{"formula": "AgPdSn4(101) surface", "sg": "#123", "case": "15.1 Å thick film", "xc": "r²SCAN", "mean nearest-neighbor separation [angstrom]": 2.800, "slab thickness d between the centres of the outermost atoms [angstrom]": 13.35, "separation of the closest pair of atoms [angstrom]": 2.717}
{"formula": "Ru5Ni2", "sg": "R-3m", "case": "(0001) surface, 14.8 Å film", "xc": "r²SCAN", "mean nearest-neighbor separation [angstrom]": 2.555, "slab thickness d between the centres of the outermost atoms [angstrom]": 12.53, "separation of the closest pair of atoms [angstrom]": 2.507}
{"formula": "Ba4AsBr5", "sg": "Immm", "case": "(100) surface, 9.7 Å film", "xc": "r²SCAN", "mean nearest-neighbor separation [angstrom]": 3.163, "slab thickness d between the centres of the outermost atoms [angstrom]": 7.751, "separation of the closest pair of atoms [angstrom]": 3.029}
{"formula": "fluorite-type platinum dialuminide(311) surface", "sg": "#225", "case": "3.6 Å thick film", "xc": "r²SCAN", "mean nearest-neighbor separation [angstrom]": 2.404, "slab thickness d between the centres of the outermost atoms [angstrom]": 2.492, "separation of the closest pair of atoms [angstrom]": 2.387}
{"formula": "S5Ta", "sg": "#11", "case": "2D slab, 1L", "xc": "r²SCAN+D3(BJ)", "mean nearest-neighbor separation [angstrom]": 2.161, "thickness d from the bottommost to the topmost atom [angstrom]": 4.162, "a-axis lattice constant [angstrom]": 3.459, "unit-cell edge length b [angstrom]": 11.88}
{"formula": "Fe3PdPt2(001) surface", "sg": "#10", "case": "13.0 Å thick film", "xc": "GGA-PBEsol", "mean nearest-neighbor separation [angstrom]": 2.614, "slab thickness d between the centres of the outermost atoms [angstrom]": 10.82, "separation of the closest pair of atoms [angstrom]": 2.587}
{"formula": "Mo10W(100) surface", "sg": "#12", "case": "4.8 Å thick film", "xc": "r²SCAN", "mean nearest-neighbor separation [angstrom]": 2.542, "slab thickness d between the centres of the outermost atoms [angstrom]": 4.113, "separation of the closest pair of atoms [angstrom]": 2.487}
{"formula": "C3NbTa2(001) surface", "sg": "#63", "case": "6.7 Å thick film", "xc": "r²SCAN", "mean nearest-neighbor separation [angstrom]": 2.157, "slab thickness d between the centres of the outermost atoms [angstrom]": 4.680, "separation of the closest pair of atoms [angstrom]": 2.078}
{"formula": "La8AgCu2", "sg": "C2/m", "case": "(110) surface, 9.9 Å film", "xc": "r²SCAN", "mean nearest-neighbor separation [angstrom]": 2.934, "slab thickness d between the centres of the outermost atoms [angstrom]": 9.388, "separation of the closest pair of atoms [angstrom]": 2.806}
{"formula": "MoV6(100) surface", "sg": "#12", "case": "13.3 Å thick film", "xc": "r²SCAN", "mean nearest-neighbor separation [angstrom]": 2.488, "slab thickness d between the centres of the outermost atoms [angstrom]": 12.05, "separation of the closest pair of atoms [angstrom]": 2.276}
{"formula": "Sn2WMo2S10", "sg": "Cm", "case": "sheet, 2 layers", "xc": "HSE06+D3", "mean nearest-neighbor separation [angstrom]": 2.420, "thickness d from the bottommost to the topmost atom [angstrom]": 9.361, "mean interlayer d-spacing [angstrom]": 6.232}
{"formula": "O6Ra2TaTl(110) surface", "sg": "#225", "case": "9.0 Å thick film", "xc": "HSE06", "mean nearest-neighbor separation [angstrom]": 2.165, "slab thickness d between the centres of the outermost atoms [angstrom]": 8.545, "separation of the closest pair of atoms [angstrom]": 1.824}